When N3NbTa2 [R32] is calculated with SevenNet-l3i5 (machine-learned potential), the energy of formation is -1.2 eV per atom.
When B2 MnZn [Pm-3m] (-1.6% biaxial strain in the (001) plane) is calculated with PW91, the density of states within about 0.4 eV of the Fermi level is 0.621 states/eV per atom and the largest spin moment on one atom is 3.354 μB. As measured, unstrained Mn0.50Zn0.50 (alloy, β1, CsCl type, Pm-3m) has an ordered moment of 3.4 μB (for Mn, canted, total Mn moment, neutron diffraction).
We ran PBE+D3(BJ) on MoReSSe3 [P3m1] and found that its volume is 19 Å³ per atom.
We ran SevenNet-0 (machine-learned potential) on TiTaNbCo9 [Amm2] (+1% uniaxial strain along [100]) and found that its volume is 12 Å³ per atom.
When GeSiSn2 [Pmm2] is calculated with SevenNet-0 (machine-learned potential) (remark: doubtful: it relaxed to a cell whose proportions differ from the given one's by over 8%), the lowest optical phonon at the zone centre (negative if imaginary) is 69.44 cm⁻¹.
When CdIn2Mg2O8Si [Cm] (+1.6% biaxial strain in the (001) plane) is calculated with PET-OMAD-S (machine-learned potential), the volume is 12 Å³ per atom.
When ReSe4W [P-6m2] is calculated with DFT-LDA, the density of states within about 0.2 eV of the Fermi level is 0.614 states/eV per atom.
We ran DFT (PBE) on TaWC [C2/m] (-3.6% biaxial strain in the (001) plane) and found that its volume is 13 Å³ per atom.
We ran r2SCAN+D3(BJ) on Al2B2N3P [P-6m2] and found that its computed band gap is 1.0 eV.
When MoNbO8Ti2 [C2/m] (-1% biaxial strain in the (010) plane) is calculated with DFT (PBEsol), the net moment is 0.2 μB per atom.
When CaO6SrTi2 [I-42m] (-0.5% uniaxial strain along [110]) is calculated with r2SCAN meta-GGA, the energy relative to the unstrained cell is 0.310 meV/atom and the uniaxial stress, positive in tension is -1.383 GPa.
We ran PW91 on matlockite-type BaClF [P4/nmm] and found that its hole mass (harmonic mean over directions) is 1.558 m_e.
We ran DFT (PBEsol) on NaBiO3 (sodium metabismuthate) [R-3] (on the lattice of NaNbO3) and found that its mean electron mass is 0.37 electron masses.
When BiTiO3 [R-3c] is calculated with SevenNet-l3i5 (machine-learned potential), the lowest optical phonon at the zone centre (negative if imaginary) is -103.2 cm⁻¹.
We ran r2SCAN+D3(BJ) on TiSiP2I2 [Pm] (at 2 GPa) and found that its density of states within about 0.2 eV of the Fermi level is 0.266 states/eV per atom.
We ran RPBE on Ba2MnO6Sn [P-3m1] (+1% uniaxial strain along [0001]) and found that its largest spin moment on one atom is 2.766 μB.
We ran DFT (PBEsol) on N2SiZr [P4/mmm] and found that its density is 5.499 g/cm³, its mean distance to the nearest neighbour is 2.223 Å, its lattice constant a is 3.144 Å, its lattice constant c is 4.500 Å and its mean distance from the Si site to its 6 nearest neighbours is 2.232 Å.
When Fe13Mn3 [P4/mmm] (+1.5% biaxial strain in the (001) plane) is calculated with DFT (PBEsol), the lattice constant a is 5.661 Å, the lattice constant c is 5.445 Å, the density is 8.477 g/cm³, the mean distance to the nearest neighbour is 2.417 Å, the shortest distance from Fe to its first shell of neighbours is 2.413 Å and the longest distance from Fe to its first shell of neighbours is 2.428 Å.
We ran DFT (PBE) on Al2C6Cr3Ta5 [P3m1] (+3% biaxial strain in the (0001) plane) and found that its mean in-plane stress, positive in tension is 10.38 GPa.
When Al5AsIn2P2Sb4 [Cm] (-0.5% uniaxial strain along [100]) is calculated with MACE-MPA-0 (machine-learned potential), the volume is 27 Å³ per atom.
We ran DFT (PBEsol) on FeAu2Ni [P4/mmm] (remark: not the ground state) and found that its density is 14.92 g/cm³, its mean distance to the nearest neighbour is 2.675 Å, its lattice constant a is 3.975 Å, its lattice constant c is 3.582 Å and its mean distance from the Au site to its 12 nearest neighbours is 2.721 Å.
We ran revPBE on AgN4Sc2Ti [P-6m2] and found that its density of states within about 0.2 eV of the Fermi level is 0.197 states/eV per atom.
We ran WC on HfRuSi [F-43m] and found that its density of states within about 0.2 eV of the Fermi level is 1.274 states/eV per atom and its mean Fermi velocity is 3.056 10⁵ m/s.
When Ag2CoSnO4 [C2/m] (spins alternating (010) planes) is calculated with DFT (PBE), the largest spin moment on one atom is 2.501 μB and the energy relative to the ferromagnetic start is -2.38 meV per Co atom.